First-principles data

aqueous [Ge(C2H3NO2)(OH)4]²⁻, octahedral, singlet, ligand bound by 1 O on N and 1 carbonyl O; ligand, in any protonation state: acetohydroxamate
functional: B3LYP-D4/C-PCM with no outer waters
bond length from Ge to the ligand's O on N: 1.942 Å
bond length from Ge to the ligand's carbonyl O: 2.006 angstrom
shortest bond distance r(Ge–OH): 1.876 angstrom
Ge–OH bond length (max): 1.923 angstrom